Calculated properties

| Crystal | Case | Functional | Remark | Common logarithm of the limiting high-pressure reaction probability per collision at 100 °C | Common logarithm of the limiting high-pressure reaction probability per collision at 200 °C | Common logarithm of the limiting high-pressure reaction probability per collision at 300 °C | Common logarithm of the limiting high-pressure reaction probability per collision at 400 °C |
|---|---|---|---|---|---|---|---|
| gas-phase oxidative addition Rh(C2H4)2(acac) + HF → RhH(C2H4)2(acac)F | acac: acetylacetonate | transition-state theory with Eckart tunneling on ωB97M-V//ωB97X-D3(BJ) | this method missed its lab check on rates; may be far slower at low pressure | -25.3 | -20.8 | -17.8 | -15.6 |
| gas-phase oxidative addition Ru(cod)(CO)2 + CH3CH2I → Ru(C2H5)(cod)I(CO)2 | cod: 1,5-cyclooctadiene | transition-state theory with Eckart tunneling on ωB97M-V//ωB97X-D3(BJ) | this method missed its lab check on rates; may be far slower at low pressure; backside and radical paths weren't searched | -15.5 | -13.7 | -12.5 | -11.6 |
| gas-phase protolysis Ti(N(CH3)2)3Cp + N2H4 → Ti(N(CH3)2)2(NH2NH)Cp + HN(CH3)2 | - | transition-state theory with Eckart tunneling on ωB97M-V//ωB97X-D3(BJ) | this method missed its lab check on rates | -17.1 | -15.1 | -13.7 | -12.7 |
| the gas-phase abstraction Cu(Me-amd) + O → Cu(CH3NC(CH3)NCH2) + OH | Me-amd: N,N'-dimethylacetamidinate | transition-state theory with Eckart tunneling on ωB97M-V//ωB97X-D3(BJ) | not checked against measurements; in ωB97M-V at 300 °C it's limited by collisions, so only an upper bound; overstated, as the saddle lies below the reactants; the pair may be trapped as a complex | 0.0 | 0.0 | 0.0 | 0.0 |